MACE-MPA-0+D3(BJ) (machine-learned potential) predicts that a neutral selenium-on-tungsten antisite defect in MoSe4W (#164) (36-atom cell, μ_i = μ_i(pure element)) has a formation energy E_f of 3.93 eV.